First-principles data

We ran HSE06 on monoclinic Ag2ZnSiSe3S (Cm) and found that its calculated band gap is 1.54 eV. When tetragonal SrCoAsH (P4/nmm) is calculated with r²SCAN, the bulk modulus is 63 GPa. We ran PBEsol on orthorhombic praseodymium nickel silicide (PrNiSi2) (Cmcm) and found that its volume is 17.0 Å³/atom. We ran the study of doping limits (r2SCAN, against HSE06's band edges) on Mg3ZnTe4 (P-43m) and found that its n-type doping limit below the conduction-band bottom is 0.20 eV.